First-principles data

1. triclinic ZnN$_{6}$ (#1), neutral Ag interstitial (Ag$_\text{i}$), 28-atom cell: DFT (LDA) total magnetic moment per cell 0.999 Bohr magnetons, largest local magnetic moment (spin contribution) 0.214 Bohr magnetons
2. 2H-MoSe$_{2}$, Ca incorporated on the Mo sublattice (CaMo), 12.5% Ca: r2SCAN+D3(BJ) (remark: doubtful: the moment doesn't fit the electron count, so bands are partly filled on this k-mesh) total magnetic moment per cell 2.312 Bohr magnetons, largest local magnetic moment (spin contribution) 0.534 Bohr magnetons
3. MgLa2SnO6 (R-3), Ba substituting for La, 1 in 6: DFT-r2SCAN total magnetic moment per cell 0.997 Bohr magnetons, largest local magnetic moment (spin contribution) 0.169 Bohr magnetons
4. Cs2AsBr5 (I4mm), neutral Br vacancy (site 2 of 2), 32-atom cell: DFT-r2SCAN total magnetic moment per cell 1 Bohr magnetons